| compound | case | method | remark | shortest Br_ads–Ti_surf bond distance [angstrom] | shortest Si_ads–O_surf bond distance [angstrom] | O-H(surf)···Br hydrogen bond length (shortest, H···Br) [angstrom] | largest change in Br-Si bond length on adsorption [angstrom] |
|---|---|---|---|---|---|---|---|
| SiBr4 adsorbed on the hydroxylated anatase TiO2 (001) surface (4.7 terminal OH nm⁻²) | molecularly adsorbed at 0.78 per nm² | r2SCAN+rVV10 | the real surface's reconstruction is left out | 2.63 | 1.65 | 2.43 | 0.393 |